DFT results

r2SCAN+rVV10 predicts that one Cs atom on unsupported monolayer h-BN with a four-atom pore (one B and its three neighbours missing) (remark: this method missed its lab check) has a binding energy (at its deepest site, against the free atom, positive if bound) of 1.05 eV, an energy relative to the free atom (at the transition state for passing through) of 5.84 eV, an energy relative to bulk Cs (at its deepest site) of -0.27 eV, an energy relative to bulk Cs (at the transition state for passing through) of 6.61 eV, an energy relative to an adatom on the pristine sheet (at its deepest site) of -0.77 eV and an energy relative to an adatom on the pristine sheet (at the transition state for passing through) of 6.11 eV. HSE06+rVV10 on r2SCAN+rVV10 geometries gives one Ru atom on suspended single-layer 1H-MoS2 with a vacancy cluster of one Mo plus three nearest-neighbour S atoms, cut from the top face (remark: the same calculation in r2SCAN+rVV10 missed its lab check) a binding energy (at its deepest site, against the free atom, positive if bound) of 6.81 eV, an energy relative to the free atom (at the transition state for passing through) of -6.05 eV, an energy relative to an adatom on the pristine sheet (at its deepest site) of -4.32 eV and an energy relative to an adatom on the pristine sheet (at the transition state for passing through) of -3.56 eV.